Simulation summary

Crystal	Symmetry	Functional	Remark	top zone-centre optical mode [cm-1]
trigonal Ba3Hf2O9Ti	P-3m1	r²SCAN	without LO-TO splitting	794
cubic CCo2Nb4	Fd-3m	r²SCAN	without LO-TO splitting	654
orthorhombic yttrium orthoaluminate (YAlO3)	Cmcm	r²SCAN	has imaginary modes; without LO-TO splitting	953
Ca3AuN	Pm-3m	r²SCAN	has imaginary modes; without LO-TO splitting	331
cryolite-type sodium hexafluoroferrate(III)	-	r²SCAN+U	without LO-TO splitting	524
GeS	P3m1	r²SCAN+rVV10	without LO-TO splitting	373
monoclinic BF5Mn	C2/c	r²SCAN+U	without LO-TO splitting	1089
tetragonal GeO3Ti	I4/m	r²SCAN+U+rVV10	has imaginary modes; without LO-TO splitting	838
tetragonal OPuSe	P4/nmm	r²SCAN	has imaginary modes; without LO-TO splitting	459
cubic CInMn3	Pm-3m	r²SCAN	without LO-TO splitting	633
beta-sodium manganese dioxide	-	r²SCAN+U	without LO-TO splitting	631
orthorhombic Cs2Pt3S6U	Fmmm	r²SCAN+rVV10	without LO-TO splitting	374